When the decomposition of adsorbed SiI3N(CH3)2 to adsorbed SiI2N(CH3)2 and adsorbed I on silicon-terminated TiSi(210) (indexed with b < c < a) is calculated with harmonic transition-state theory on rev-vdW-DF2 (remark: this method missed its lab check on barriers), the log10 of the forward rate coefficient in s⁻¹ at 200 °C is 12.0, the log10 of the forward rate coefficient in s⁻¹ at 300 °C is 12.2, the log10 of the forward rate coefficient in s⁻¹ at 400 °C is 12.3, the log10 of the backward rate constant in site⁻¹ s⁻¹ at 300 °C and unit coverages is -4.2 and the log10 of the fraction of gas-phase collisions with the surface that lead to reaction at 300 °C is 0.0.
When the reaction BOC(CF3)(CHC(CF3)(O))* → hfac* + B* on Ru(0001) (hfac: hexafluoroacetylacetonate) is calculated with harmonic transition-state theory on r²SCAN+rVV10//rev-vdW-DF2 (remark: the same calculation in rev-vdW-DF2 missed its lab check on barriers; the barrier may be too low, as DFT didn't follow the whole path), the log10 of the forward rate coefficient in s⁻¹ at 200 °C is 0.0, the log10 of the forward rate coefficient in s⁻¹ at 300 °C is 2.2, the log10 of the forward rate coefficient in s⁻¹ at 400 °C is 3.7 and the log10 of the backward rate constant in site⁻¹ s⁻¹ at 300 °C and unit coverages is 5.5.
We ran harmonic transition-state theory on r²SCAN+rVV10//rev-vdW-DF2 on CH2C(CH)C(CH2)CH2(a) → CH2C(CH2)C(CH)CH(a) + H(a) on the (110) face of CsCl-prototype RuSi terminated by both Ru and Si (remark: the same calculation in rev-vdW-DF2 missed its lab check on barriers) and found that its log10 of the forward rate coefficient in s⁻¹ at 200 °C is 6.4, its log10 of the forward rate coefficient in s⁻¹ at 300 °C is 7.6 and its log10 of the forward rate coefficient in s⁻¹ at 400 °C is 8.4.
We ran harmonic transition-state theory on rev-vdW-DF2 on the reaction SiBr2CH3* → CH3* + SiBr2* on Si/Ti-terminated C54-TiSi2(131) (axes a < b < c) (remark: this method missed its lab check on barriers; only an estimate, as no saddle converged; a reactant or product has no intact minimum) and found that its log10 of the forward rate coefficient in s⁻¹ at 200 °C is -2.0, its log10 of the forward rate coefficient in s⁻¹ at 300 °C is 0.7 and its log10 of the forward rate coefficient in s⁻¹ at 400 °C is 2.6.
When dissociation of adsorbed CH2N into CH2* and N* on Si-terminated Mo3Si(110) is calculated with harmonic transition-state theory on optB88-vdW//rev-vdW-DF2 (remark: the same calculation in rev-vdW-DF2 missed its lab check on barriers), the log10 of the forward rate coefficient in s⁻¹ at 200 °C is -1.7, the log10 of the forward rate coefficient in s⁻¹ at 300 °C is 0.9, the log10 of the forward rate coefficient in s⁻¹ at 400 °C is 2.8 and the log10 of the backward rate constant in site⁻¹ s⁻¹ at 300 °C and unit coverages is 3.1.
When the reaction Pt(MeCp)* + H* → Pt* + MeCpH* on Pt(111) (MeCpH: 1-methylcyclopentadiene) is calculated with harmonic transition-state theory on RPBE//rev-vdW-DF2, the log10 k_fwd (s⁻¹ per site, unit coverages) at 200 °C is -10.0, the log10 k_fwd (s⁻¹ per site, unit coverages) at 300 °C is -6.3, the log10 k_fwd (s⁻¹ per site, unit coverages) at 400 °C is -3.8 and the log10 of the backward rate constant in site⁻¹ s⁻¹ at 300 °C and unit coverages is 5.0.
When the dissociation of adsorbed NH3 into adsorbed NH2 and H on CH2CHCH2-precovered Rh(111) (2.0 CH2CHCH2 per nm²) (surface cell area 1.01 nm²) is calculated with harmonic transition-state theory on optB88-vdW//rev-vdW-DF2 (remark: the same calculation in rev-vdW-DF2 missed its lab check on clean surfaces' barriers), the log10 of the forward rate coefficient in s⁻¹ at 200 °C is 1.2, the log10 of the forward rate coefficient in s⁻¹ at 300 °C is 3.3, the log10 of the forward rate coefficient in s⁻¹ at 400 °C is 4.7, the log10 of the backward rate constant in site⁻¹ s⁻¹ at 300 °C and unit coverages is 3.7 and the log10 of the reactive sticking probability at 300 °C, assuming no blocking by the layer is -4.9.
We ran harmonic transition-state theory on optB88-vdW//rev-vdW-DF2 on the reaction CHCHC* → CHCC* + H* on N-terminated ε-TaN(10-11) (remark: the same calculation in rev-vdW-DF2 missed its lab check on barriers; a much lower path may exist) and found that its log10 of the forward rate coefficient in s⁻¹ at 200 °C is -1.8, its log10 of the forward rate coefficient in s⁻¹ at 300 °C is 1.0, its log10 of the forward rate coefficient in s⁻¹ at 400 °C is 2.9 and its log10 of the backward rate constant in site⁻¹ s⁻¹ at 300 °C and unit coverages is -4.9.
We ran harmonic transition-state theory on RPBE//rev-vdW-DF2 on the reaction of adsorbed cyclopentadienyl to give adsorbed CHCHCHCHCH on the (110) surface of molybdenum and found that its log10 of the forward rate coefficient in s⁻¹ at 200 °C is 6.2, its log10 of the forward rate coefficient in s⁻¹ at 300 °C is 7.4, its log10 of the forward rate coefficient in s⁻¹ at 400 °C is 8.2 and its log10 of the reverse rate constant in s⁻¹ at 300 °C is 3.1.
When the elementary step C2H5* → CH3CH* + H* on the Si-terminated (011) surface of IrSi (axes b < a < c) is calculated with harmonic transition-state theory on optB88-vdW//rev-vdW-DF2 (remark: the same calculation in rev-vdW-DF2 missed its lab check on barriers), the log10 of the forward rate coefficient in s⁻¹ at 200 °C is 1.8, the log10 of the forward rate coefficient in s⁻¹ at 300 °C is 3.7, the log10 of the forward rate coefficient in s⁻¹ at 400 °C is 5.0 and the log10 of the backward rate constant in site⁻¹ s⁻¹ at 300 °C and unit coverages is 9.5.
We ran harmonic transition-state theory on optB88-vdW//rev-vdW-DF2 on dissociation of adsorbed SiBr3Cl into SiBr2Cl* and Br* on Si-terminated TaSi2(10-12) (remark: the same calculation in rev-vdW-DF2 missed its lab check on barriers) and found that its log10 of the forward rate coefficient in s⁻¹ at 200 °C is 8.7, its log10 of the forward rate coefficient in s⁻¹ at 300 °C is 9.4, its log10 of the forward rate coefficient in s⁻¹ at 400 °C is 9.9, its log10 of the backward rate constant in site⁻¹ s⁻¹ at 300 °C and unit coverages is -1.5 and its log10 of the fraction of gas-phase collisions with the surface that lead to reaction at 300 °C is -2.5.
When the reaction C6H6* → cyclo[CCHCHCHCHCH]* + H* on Si-terminated tetragonal MoSi2(112) precovered with 16.9 Si per nm² (surface cell area 1.24 nm²) is calculated with harmonic transition-state theory on r²SCAN+rVV10//rev-vdW-DF2 (remark: the same calculation in rev-vdW-DF2 missed its lab check on clean surfaces' barriers; the surface itself rearranges; the layer rearranges into a lower form than its reference; the layer has a lower arrangement that the search missed; counts from the reactant's rearranged layer; the top may be too high, as its layer is in a higher form than the reactant's), the log10 of the forward rate coefficient in s⁻¹ at 200 °C is -1.7, the log10 of the forward rate coefficient in s⁻¹ at 300 °C is 0.7, the log10 of the forward rate coefficient in s⁻¹ at 400 °C is 2.4 and the log10 of the backward rate constant in site⁻¹ s⁻¹ at 300 °C and unit coverages is -7.6.
When the reaction cyclo[CH(SiI3)CHCHCHCH]* → (Cp)* + SiI3* on Si-terminated MnP-type RhSi(011) (axes b < a < c) is calculated with harmonic transition-state theory on RPBE//rev-vdW-DF2 (remark: a reactant or product has no intact minimum), the log10 of the forward rate coefficient in s⁻¹ at 200 °C is 3.1, the log10 of the forward rate coefficient in s⁻¹ at 300 °C is 5.1, the log10 of the forward rate coefficient in s⁻¹ at 400 °C is 6.5 and the log10 of the fraction of gas-phase collisions with the surface that lead to reaction at 300 °C is -14.8.
When SiCl2CH2CHCH2* → CH2CHCH2* + SiCl2* on Ni-terminated δ-Ni2Si(100) (lattice parameters b < a < c) is calculated with harmonic transition-state theory on optB88-vdW//rev-vdW-DF2 (remark: the same calculation in rev-vdW-DF2 missed its lab check on barriers), the log10 of the forward rate coefficient in s⁻¹ at 200 °C is 2.4, the log10 of the forward rate coefficient in s⁻¹ at 300 °C is 4.2, the log10 of the forward rate coefficient in s⁻¹ at 400 °C is 5.4 and the log10 of the backward rate constant in site⁻¹ s⁻¹ at 300 °C and unit coverages is 6.5.
When Al–Me-amd bond scission in Al(Me-amd)(CH3)* to Al(CH3)* + Me-amd* on the Al/Ni-terminated NiAl(110) slab (Me-amd: N,N'-dimethylacetamidinate) is calculated with harmonic transition-state theory on optB88-vdW//rev-vdW-DF2 (remark: the same calculation in rev-vdW-DF2 missed its lab check on barriers; DFT didn't follow the whole path), the log10 of the forward rate coefficient in s⁻¹ at 200 °C is 4.9, the log10 of the forward rate coefficient in s⁻¹ at 300 °C is 6.0, the log10 of the forward rate coefficient in s⁻¹ at 400 °C is 6.8 and the log10 of the backward rate constant in site⁻¹ s⁻¹ at 300 °C and unit coverages is 9.4.
We ran harmonic transition-state theory on RPBE//rev-vdW-DF2 on the reaction Al(C2H5)I* → AlI* + C2H5* on Al/Sc-terminated Al3Sc(111) and found that its log10 of the forward rate coefficient in s⁻¹ at 200 °C is -1.3, its log10 of the forward rate coefficient in s⁻¹ at 300 °C is 1.0, its log10 of the forward rate coefficient in s⁻¹ at 400 °C is 2.6 and its log10 of the backward rate constant in site⁻¹ s⁻¹ at 300 °C and unit coverages is 5.0.
When the reaction Mo((CH3)3CNH)((CH3)3CN)(NH2)* → Mo((CH3)3CN)2(NH2)* + H* on Mo/N-terminated β-Mo2N(001) is calculated with harmonic transition-state theory on rev-vdW-DF2 (remark: this method missed its lab check on barriers; the program warned about an electronic state; the barrier may be too low, as DFT didn't follow the whole path), the log10 of the forward rate coefficient in s⁻¹ at 200 °C is 7.4, the log10 of the forward rate coefficient in s⁻¹ at 300 °C is 8.5, the log10 of the forward rate coefficient in s⁻¹ at 400 °C is 9.4 and the log10 of the backward rate constant in site⁻¹ s⁻¹ at 300 °C and unit coverages is 3.8.
When CHC* dissociation into CH* and C* on the Al/Co-terminated CoAl(110) surface is calculated with harmonic transition-state theory on RPBE//rev-vdW-DF2, the log10 of the forward rate coefficient in s⁻¹ at 200 °C is -4.9, the log10 of the forward rate coefficient in s⁻¹ at 300 °C is -1.8, the log10 of the forward rate coefficient in s⁻¹ at 400 °C is 0.3 and the log10 of the backward rate constant in site⁻¹ s⁻¹ at 300 °C and unit coverages is -1.4.
We ran harmonic transition-state theory on rev-vdW-DF2 on the fragmentation of the cyclic adsorbate C(CH2CH3)(SiCl)CHCHCHCH into ethyl-Cp and SiCl adspecies on the nickel/silicon-terminated (111) facet of NiSi (remark: this method missed its lab check on barriers; the surface itself rearranges) and found that its log10 of the forward rate coefficient in s⁻¹ at 200 °C is 6.6, its log10 of the forward rate coefficient in s⁻¹ at 300 °C is 7.8 and its log10 of the forward rate coefficient in s⁻¹ at 400 °C is 8.7.
We ran harmonic transition-state theory on rev-vdW-DF2 on the reaction AlH(CH3)2I* + TaI4* → Ta(CH3)I4* + AlH(CH3)I* on Al-terminated Al3Ta(110) (remark: this method missed its lab check on barriers; a lower path, on which other bonds change too, may exist; no saddle, as the path falls straight to the products) and found that its log10 k_fwd (s⁻¹ per site, unit coverages) at 200 °C is -5.4, its log10 k_fwd (s⁻¹ per site, unit coverages) at 300 °C is -2.6, its log10 k_fwd (s⁻¹ per site, unit coverages) at 400 °C is -0.6 and its log10 of the backward rate constant in site⁻¹ s⁻¹ at 300 °C and unit coverages is 4.1.
When the reaction SiCl3CH3* → SiCl2CH3* + Cl* on Si-terminated ZrSi2(021) (axes c < a < b) is calculated with harmonic transition-state theory on RPBE//rev-vdW-DF2 (remark: DFT didn't follow the whole path; the reactant is unbound in this method, so this means little), the log10 of the forward rate coefficient in s⁻¹ at 200 °C is 3.5, the log10 of the forward rate coefficient in s⁻¹ at 300 °C is 5.0 and the log10 of the forward rate coefficient in s⁻¹ at 400 °C is 6.0.
When Al(CH3CH(CH2)CH3)Cl2* → AlCl2* + CH3CH(CH2)CH3* on RhAl(110) (mixed Al/Rh termination) is calculated with harmonic transition-state theory on rev-vdW-DF2 (remark: this method missed its lab check on barriers; an earlier saddle may be higher), the log10 of the forward rate coefficient in s⁻¹ at 200 °C is 9.2, the log10 of the forward rate coefficient in s⁻¹ at 300 °C is 9.8, the log10 of the forward rate coefficient in s⁻¹ at 400 °C is 10.2, the log10 of the backward rate constant in site⁻¹ s⁻¹ at 300 °C and unit coverages is 10.1 and the log10 of the fraction of gas-phase collisions with the surface that lead to reaction at 300 °C is 0.0.
We ran harmonic transition-state theory on rev-vdW-DF2 on COH* → OH* + C* on Al-terminated θ-CuAl2(001) (remark: this method missed its lab check on barriers) and found that its log10 of the forward rate coefficient in s⁻¹ at 200 °C is 8.7, its log10 of the forward rate coefficient in s⁻¹ at 300 °C is 9.4, its log10 of the forward rate coefficient in s⁻¹ at 400 °C is 9.9 and its log10 of the backward rate constant in site⁻¹ s⁻¹ at 300 °C and unit coverages is -4.3.
When dissociation of adsorbed SiHF3 into SiHF2* and F* on Si-terminated CoSi2(111) is calculated with harmonic transition-state theory on rev-vdW-DF2 (remark: this method missed its lab check on barriers), the log10 of the forward rate coefficient in s⁻¹ at 200 °C is 2.0, the log10 of the forward rate coefficient in s⁻¹ at 300 °C is 3.7, the log10 of the forward rate coefficient in s⁻¹ at 400 °C is 4.9, the log10 of the backward rate constant in site⁻¹ s⁻¹ at 300 °C and unit coverages is 1.9 and the log10 of the fraction of gas-phase collisions with the surface that lead to reaction at 300 °C is -10.0.